DFT results

Q: What does DFT (PBEsol) give for B(Si) (next to 3 Ge and 1 Si) in ordered Sn0.5Ge0.125Si0.375 (No. 160) (1-in-12 doping, with +1% equibiaxial strain parallel to (0001))?
A: The density of states within about 0.4 eV of the Fermi level is 0.175 states/eV per atom.

Q: What does PBE+D3(BJ) give for a 2D form of Hf2ZrS6 (No. 12) (1 monolayer)?
A: The mean distance to the nearest neighbour is 2.542 Å, the height between the outermost atoms is 2.918 Å, the lattice constant a is 3.623 Å and the lattice constant b is 18.82 Å.

Task: estimate the DFT (r2SCAN) result for Ir2B3 (No. 12).
Answer: density of states within about 0.2 eV of the Fermi level 0.300 states/eV per atom

Q: What does DFT (PBE) give for In2GaScAl2N6 (No. 8)?
A: The mean distance from Al to its 4 nearest neighbours is 1.936 Å and the mean distance from Sc to its 4 nearest neighbours is 2.145 Å.

Task: estimate the PBE+D3(BJ) result for a sheet of BiSb3Se2Te4 (Pm) (1 layer).
Answer: cleavage energy 0.4 J/m²

Task: estimate the r²SCAN+D3(BJ) result for a 2D form of W3S5Se (No. 8) (2 layers thick).
Answer: cleavage energy 0.5 J/m²

Task: estimate the DFT (r2SCAN) result for ordered Cd0.5Hg0.5S(100) surface (No. 29) (film thickness 3.6 Å).
Answer: computed smallest direct gap 1.724 eV

Q: What does DFT (PBE) give for Te(I) in Sr2H3I (No. 164) (substitution level 1/4) (remark: doubtful)?
A: The substitution energy is 1.5 eV.

Q: What does SCAN give for Cd3HgSeTe3 (No. 8) (remark: doubtful: it includes the strain energy of another functional's geometry)?
A: The energy of mixing from Cd4SeTe3 and Hg4SeTe3 in the Cm structure is 3.048 meV/atom.

Task: estimate the DFT (r2SCAN) result for MnP-type chromium monophosphide(001) surface (No. 62) (film thickness 8.9 Å).
Answer: net moment 1.0 μB per atom

Task: estimate the PET-OMAD-S (machine-learned potential) result for TiTaGe2Si2 (No. 5).
Answer: volume 15 Å³ per atom

Task: estimate the DFT (PBEsol) result for ordered Ta0.5Nb0.5Ru(110) surface (No. 123) (film thickness 6.5 Å).
Answer: density of states within about 0.2 eV of the Fermi level 0.850 states/eV per atom